First-principles data

ScAgSn₂Se₄ in No. 1
functional: BLYP
remark: doubtful: it includes the strain energy of another functional's geometry
relative energy vs. P2/m ordering: -33.20 meV/atom

Sc₅CoGa₄ in No. 123, -2% biaxial strain in the (001) plane
functional: GGA-PBEsol
density of electronic states g(E) within roughly 0.2 eV on either side of the Fermi level: 0.467 states/eV per atom
spin polarization near the Fermi level: -0.99 %
highest spin magnetic moment among all atomic sites: 0.743 μB
MAE (positive for easy axis): -0.001 meV/atom
E_MCA/V (easy axis positive): -0.008 MJ/m³
orbital contribution to the magnetic moment of the most magnetic element: 0.034 μB

MgNb2O5 in Cmcm
functional: GGA-PBEsol
volume per atom: 12.3 Å3/atom

Rb₂BaCd₂S₄ in No. 12
functional: PET-MAD-S 1.6 (machine-learned potential)
remark: without LO-TO splitting
highest phonon wavenumber at q = 0 (without LO–TO splitting): 286 cm⁻¹

Fe₂CoAlC in No. 123
functional: rev-vdW-DF2+SOC
magnetic moment per atom: 0.31 Bohr magnetons per atom

SiO2 in P1
functional: GGA-PBEsol
remark: doubtful: it relaxed to a cell whose proportions differ from the given one's by over 8%
CBM effective mass: 0.59 m_e
expt.: SiO2 (amorphous): electron mass = 0.5 m_e (film, tunnelling effective mass, thermally grown thin oxide, Fowler-Nordheim tunnelling)

Mn₂FeAs in No. 216, +3% biaxial strain in the (110) plane, other dimensions held
functional: BEEF-vdW
remark: doubtful
magnetic moment per atom: 0.75 Bohr magnetons per atom

InVF₆ in No. 225
functional: r2SCAN meta-GGA
ρ_calc: 3.612 g cm⁻³
mean nearest-neighbour distance: 1.953 Å
cell parameter a: 8.013 Å
average of the 6 shortest interatomic distances from the In site: 2.070 Å

TiMo3 in Fm-3m
functional: EAM (force field)
bulk elastic modulus: 209 GPa

Na₃Ca₃Sb₂Bi in No. 189
functional: rVV10+U+SOC
calculated energy band gap: 0.40 eV

L12 LaPd3 in Pm-3m
functional: r2SCAN meta-GGA
ρ_calc: 10.24 g cm⁻³
mean nearest-neighbour distance: 2.972 Å
cell parameter a: 4.203 Å
average of the 12 shortest interatomic distances from the La site: 2.972 Å
expt.: a = 4.233 Å (ordered Cu3Au type)

MoCo₅ in No. 65, +3% biaxial strain in the (100) plane
functional: BEEF-vdW
density of electronic states g(E) within roughly 0.2 eV on either side of the Fermi level: 1.189 states/eV per atom
spin polarization near the Fermi level: -49.27 %
highest spin magnetic moment among all atomic sites: 1.430 μB

Nb₃Ru₄Zn in No. 166
functional: HSE06 hybrid DFT
volume per atom: 14.9 Å3/atom

Ru₃Co₄Sn₂ in No. 164, on the lattice of Fe3Co4Sn2
functional: GGA-PBEsol
density of electronic states g(E) within roughly 0.2 eV on either side of the Fermi level: 1.196 states/eV per atom
spin polarization near the Fermi level: -16.12 %
highest spin magnetic moment among all atomic sites: 1.092 μB

Ca₂C in No. 225
functional: r2SCAN meta-GGA
volume per atom: 20.4 Å3/atom

CdFe3N4 in Pc
functional: r2SCAN meta-GGA
density of electronic states g(E) within roughly 0.4 eV on either side of the Fermi level: 0.535 states/eV per atom